Computed values

aqueous-phase [Ti(C₆H₅O₇)(OH)(H₂O)₂], distorted octahedral, singlet, ligand bound by 1 alcohol O and 2 carboxyl O, protonated at carboxyl O; ligand, in any protonation state: citrate
functional: ωB97M-V/SMD//B3LYP-D4 with no outer waters
Wiberg bond order from Ti to the ligand's alcohol O: 0.98
WBI_min(Ti–O_carboxyl): 0.44
largest Wiberg bond index between Ti and a carboxyl O of the ligand: 0.62
WBI(Ti–OH): 1.10
lowest Ti–H2O bond order (Wiberg): 0.30
maximum titanium–water bond order (Wiberg): 0.33

aqueous [Ti(C4H3O6)(OH)3(H2O)]²⁻, distorted octahedral, singlet, ligand bound by 1 alcohol O and 1 carboxyl O, protonated at alcohol O; ligand, in any protonation state: L-tartrate
functional: ωB97M-V/SMD//B3LYP-D4 with no outer waters
Wiberg bond order from Ti to the ligand's alcohol O: 0.76
Ti–O(carboxyl) Wiberg bond index: 0.38
min. Ti–O(hydroxo) Wiberg bond order (WBO): 0.81
max Wiberg BO for Ti–hydroxo bonds: 0.88
WBI for the Ti–O_water bond: 0.20

[TiO(C₂H₂O₃)(OH)₂]²⁻(aq), distorted trigonal bipyramidal, singlet, ligand bound by 1 alcohol O and 1 carboxyl O; ligand, in any protonation state: glycolate
functional: ωB97M-V/SMD//B3LYP-D4 with no outer waters
Wiberg bond order from Ti to the ligand's alcohol O: 0.62
Ti–O(carboxyl) Wiberg bond index: 0.32
Ti–O(oxo) Wiberg bond order: 1.67
min. Ti–O(hydroxo) Wiberg bond order (WBO): 0.65
max Wiberg BO for Ti–hydroxo bonds: 0.73

[Ti(C₆H₅O₇)(OH)₃]²⁻(aq), distorted octahedral, singlet, ligand bound by 1 alcohol O and 2 carboxyl O, protonated at carboxyl O; ligand, in any protonation state: citrate
functional: ωB97M-V/SMD//B3LYP-D4 with no outer waters
Wiberg bond order from Ti to the ligand's alcohol O: 0.57
Ti–O(carboxyl) Wiberg bond index: 0.35
min. Ti–O(hydroxo) Wiberg bond order (WBO): 0.85
max Wiberg BO for Ti–hydroxo bonds: 0.89